DFT results

- Ag1 Sn2 Zr1 (space group P4/nmm, No. 129): r2SCAN meta-GGA ρ_a(300 K) 26 micro-ohm cm, c-axis resistivity at 300 K 45 micro-ohm cm
- P1 Sn1 Sr1 (space group P4/nmm, No. 129): r2SCAN meta-GGA ρ_a(300 K) 34 micro-ohm cm, c-axis resistivity at 300 K 190 micro-ohm cm
- C2 Hf3 N1 (space group P3̄m1, No. 164): PBEsol + SOC ρ_a(300 K) 8.8 micro-ohm cm, c-axis resistivity at 300 K 14 micro-ohm cm
- In1 Ir2 Sc1 (space group P4/mmm, No. 123): PBEsol + SOC ρ_a(300 K) 17 micro-ohm cm, c-axis resistivity at 300 K 8.5 micro-ohm cm
- Hf2Ga (space group I4/mcm): PBEsol + SOC ρ_a(300 K) 52 micro-ohm cm, c-axis resistivity at 300 K 23 micro-ohm cm
- Sb3 Te1 Y4 (space group Pmmm, No. 47): PBEsol + SOC ρ_a(300 K) 20 micro-ohm cm, 300 K resistivity in the b direction 20 micro-ohm cm, c-axis resistivity at 300 K 21 micro-ohm cm
- Ta8 W1 (space group I4/mmm, No. 139): PBEsol + SOC ρ_a(300 K) 20 micro-ohm cm, c-axis resistivity at 300 K 12 micro-ohm cm
- B2 Ta3 (space group P4/mbm, No. 127): r2SCAN meta-GGA ρ_a(300 K) 11 micro-ohm cm, c-axis resistivity at 300 K 6.7 micro-ohm cm
- Ge2 In1 Pr2 (space group P4/mbm, No. 127): r2SCAN meta-GGA ρ_a(300 K) 71 micro-ohm cm, c-axis resistivity at 300 K 34 micro-ohm cm
- Al1 Mg1 Si1 (space group Pnma, No. 62): r2SCAN meta-GGA ρ_a(300 K) 36 micro-ohm cm, 300 K resistivity in the b direction 8.1 micro-ohm cm, c-axis resistivity at 300 K 11 micro-ohm cm
- Hf2Si (space group I4/mcm): PBEsol + SOC ρ_a(300 K) 35 micro-ohm cm, c-axis resistivity at 300 K 14 micro-ohm cm